First-principles data

NaLiHgO2 [P4/nmm]
functional: HSE
mean atomic volume: 14.9 Å^3/atom

SrMnCrO4 [P21/m]
functional: r²SCAN
mean atomic volume: 12.8 Å^3/atom